DFT results

Calculations on In at the Si position in osmium sesquisilicide [Pbcn, No. 60] (8d site (0.13, 0.4, 0.4)) with HSE06 yield a (0/1−) charge transition level above the VBM of 0.00 eV and a (0/1−) charge transition level below the CBM of 1.42 eV.

With r2SCAN, we obtain for Be on B's site next to Be on B's site in BN [F-43m] a (1−/2−) charge transition level above the VBM of 1.02 eV.

With HSE06, we obtain for S at the P position in orthorhombic cadmium diphosphide (on the 4a site, fractional coordinates 0.01, 0.73, 0.15) (remark: further charges may be stable) a (1+/1−) charge transition level above the VBM of 1.54 eV and a (1+/1−) charge transition level below the CBM of 0.57 eV.

Calculations on interstitial H in CdMg2S3 [Fdd2, No. 43] with HSE06 yield a (1+/1−) charge transition level above the VBM of 2.45 eV and a (1+/1−) charge transition level below the CBM of 1.13 eV.

Calculations on a vacancy on the Zn sublattice in Ca3O12Te2Zn3 garnet with r2SCAN with HSE06 band edges yield a (4+/2+) charge transition level above the VBM of 0.42 eV, a (4+/2+) charge transition level below the CBM of 3.81 eV, a (2+/1+) charge transition level above the VBM of 1.24 eV, a (2+/1+) charge transition level below the CBM of 2.99 eV, a (1−/2−) charge transition level above the VBM of 2.00 eV and a (1−/2−) charge transition level below the CBM of 2.23 eV.

Calculations on C at the N position in Mg2N3V [Cmc21, No. 36] (on the 4a site, fractional coordinates 0, 0.36, 0.13) with HSE06 yield a (3+/2+) charge transition level above the VBM of 0.80 eV, a (3+/2+) charge transition level below the CBM of 2.26 eV, a (0/1−) charge transition level above the VBM of 1.31 eV and a (0/1−) charge transition level below the CBM of 1.75 eV.

With HSE06, we obtain for an O-on-Te antisite in praseodymium oxytelluride [I4/mmm, No. 139] (remark: 4f levels left out) a (2+/0) charge transition level above the VBM of 0.62 eV and a (2+/0) charge transition level below the CBM of 1.74 eV.

With HSE06, we obtain for S at the N position in Ag3NO3Se [R3c, No. 161] a (1+/0) charge transition level above the VBM of 1.13 eV, a (1+/0) charge transition level below the CBM of 0.73 eV, a (0/1−) charge transition level above the VBM of 1.30 eV and a (0/1−) charge transition level below the CBM of 0.56 eV.

Calculations on vanadium at the W position in tristrontium tungstate [R-3, No. 148] (on the 3a site, fractional coordinates 0, 0, 0) with HSE06 (remark: further charges may be stable) yield a (1+/1−) charge transition level above the VBM of 1.58 eV, a (1+/1−) charge transition level below the CBM of 3.15 eV, a (1−/2−) charge transition level above the VBM of 3.52 eV and a (1−/2−) charge transition level below the CBM of 1.21 eV.

Calculations on F at the S position in CuLaSTe [P21/c, No. 14] with HSE06 yield a (1+/0) charge transition level above the VBM of 1.05 eV and a (1+/0) charge transition level below the CBM of 0.01 eV.

Calculations on Ni at the Te position in BaGeO6Te [P-6c2, No. 188] with HSE06 (remark: further charges may be stable) yield a (2−/3−) charge transition level above the VBM of 4.49 eV and a (2−/3−) charge transition level below the CBM of 0.46 eV.

Calculations on a vacancy on the Mg sublattice in H6MgSr2 [P-3m1, No. 164] with r2SCAN with HSE06 band edges (remark: further charges may be stable) yield a (2+/0) charge transition level above the VBM of 1.52 eV, a (2+/0) charge transition level below the CBM of 2.20 eV, a (0/2−) charge transition level above the VBM of 2.29 eV and a (0/2−) charge transition level below the CBM of 1.43 eV.